{"compound": "Ti4C2AsP", "space_group": "P-6m2", "system": "fixed Ti4C2SbP cell", "method": "r2SCAN meta-GGA", "basal-plane ρe-ph at room temperature [μΩ-cm]": 82.25, "phonon-limited resistivity along the c axis at room temperature [μΩ-cm]": 76.63, "electron-phonon coupling constant λ": 0.978, "electron mean free path at room temperature [nm]": 1.902}
{"compound": "Nb4ZnGaC2", "space_group": "P-6m2", "method": "HSEsol", "atomic volume [Å³/atom]": 14.1}
{"compound": "IrPdHf2", "space_group": "Fm-3m", "method": "PET-MAD-S 1.6 (machine-learned potential)", "atomic volume [Å³/atom]": 17.7}
{"compound": "VWSi2C4", "space_group": "P3m1", "method": "HSE06 hybrid DFT", "formation energy per atom [eV atom⁻¹]": 0.07}
{"compound": "Ti3Se2S4", "space_group": "C2/m", "system": "2 GPa", "method": "r²SCAN+D3(BJ)", "calculated energy gap [eV]": 0.00}
{"compound": "K2CdSiS3Te", "space_group": "Cm", "system": "fixed Ag2CdSiS3Te cell", "method": "HSE06 hybrid DFT", "remark": "without LO-TO splitting", "highest phonon wavenumber at q = 0 (without LO–TO splitting) [cm^-1]": 590}
{"compound": "half-Heusler HfNiPb", "method": "GGA-PBEsol", "atomic volume [Å³/atom]": 19.1}
{"compound": "BaV2PdO8", "space_group": "P-3", "system": "(11-20) in-plane biaxial strain of +2%, no out-of-plane cell relaxation", "method": "GGA-PBEsol", "remark": "without LO-TO splitting", "highest phonon wavenumber at q = 0 (without LO–TO splitting) [cm^-1]": 925}
{"compound": "ordered Sc0.6Ga0.2Al0.2N", "space_group": "R3m", "system": "under uniaxial strain of +3% in the [0001] direction", "method": "HSE06 hybrid DFT", "calculated smallest valence-to-conduction band gap at the same k-point [eV]": 3.549}
{"compound": "HfTiAg", "space_group": "P4/nmm", "method": "GGA-PBEsol", "electronic density of states near the Fermi level (within about 0.2 eV) [states/eV per atom]": 0.690}
{"compound": "TaNi", "space_group": "P4/mmm", "method": "HSE06 hybrid DFT", "remark": "without LO-TO splitting", "highest phonon wavenumber at q = 0 (without LO–TO splitting) [cm^-1]": 218}
{"compound": "In4Al4NAs7", "space_group": "R3m", "method": "GGA-PBEsol", "formation energy per atom [eV atom⁻¹]": -0.25}
{"compound": "Ta4W", "space_group": "I4/m", "method": "PET-OMat-S (machine-learned potential)", "remark": "without LO-TO splitting", "highest phonon wavenumber at q = 0 (without LO–TO splitting) [cm^-1]": 157}
{"compound": "Zn3S2Te", "space_group": "I-4m2", "method": "DFT-LDA", "Hill-averaged shear modulus GH [GPa]": 29.48, "isotropic Young's modulus in the Voigt–Reuss–Hill (VRH) scheme [GPa]": 79.15, "elastic stiffness constant C11 [GPa]": 132.0, "elastic stiffness constant C12 [GPa]": 47.60, "elastic stiffness constant C13 [GPa]": 71.53}
{"compound": "Mg3BN3 (magnesium boronitride)", "space_group": "P4/mmm", "system": "under biaxial strain of -3% in the (001) plane", "method": "HSE06 hybrid DFT", "calculated smallest valence-to-conduction band gap at the same k-point [eV]": 1.806}
{"compound": "K2ZrF6 (dipotassium hexafluorozirconate)", "space_group": "P-31m", "method": "SevenNet-l3i5 (machine-learned potential)", "remark": "without LO-TO splitting", "highest phonon wavenumber at q = 0 (without LO–TO splitting) [cm^-1]": 552}
{"compound": "CsSnGaF6", "space_group": "P1", "system": "uniaxial strain ∥ [001]: -3.6%, transverse dimensions constant", "method": "PET-MAD-S 1.6+D3(BJ) (machine-learned potential)", "remark": "doubtful: this method may have relaxed the cell to another structure than the given one", "lowest optical-branch frequency at the BZ center (negative for an imaginary mode) [cm^-1]": 38.98}
{"compound": "HfMo2PtS8", "space_group": "C2/m", "method": "GGA-PBEsol", "atomic volume [Å³/atom]": 19.2}
{"compound": "Cr2Mn3Al", "space_group": "P4/mmm", "method": "HSE06 hybrid DFT", "remark": "without LO-TO splitting", "highest phonon wavenumber at q = 0 (without LO–TO splitting) [cm^-1]": 442}
{"compound": "CaCd2ZnTe4", "space_group": "R3m", "method": "r²SCAN+SOC", "orientationally averaged effective hole mass (harmonic average) [mₑ]": 0.333}
{"compound": "In2Ga2TiN5", "space_group": "R3m", "system": "on the lattice of In2Ga2AlN5", "method": "HSE06 hybrid DFT", "electronic density of states near the Fermi level (within about 0.2 eV) [states/eV per atom]": 0.075, "electron spin polarization in an energy window around EF [%]": 15.15, "maximum local spin moment [μB]": 0.457}
{"compound": "Y2LaInO", "space_group": "P4/mmm", "method": "SevenNet-l3i5 (machine-learned potential)", "lowest optical-branch frequency at the BZ center (negative for an imaginary mode) [cm^-1]": 52.93}
{"compound": "La2CaAl", "space_group": "P4mm", "method": "GGA-PBEsol", "ab-plane ρ × λ [10⁻¹⁶ Ω m²]": 14.91, "ρ0 × λ (∥ c) [10⁻¹⁶ Ω m²]": 24.50, "ν (Hill average)": 0.252, "polycrystalline longitudinal sound velocity [km s⁻¹]": 3.352, "aggregate shear-wave velocity VS [km s⁻¹]": 1.931, "θD^el [K]": 203.7}
{"compound": "NbAu5", "space_group": "P2/m", "method": "r2SCAN meta-GGA", "calculated energy gap [eV]": 0.00}